{"formula": "(40-43) twin grain boundary in WC-structured TaN", "xc": "r2SCAN", "remark": "a lower structure may exist", "shortest N-N distance [Å]": 2.60, "shortest N-Ta distance [Å]": 2.00, "shortest Ta-Ta distance [Å]": 2.74}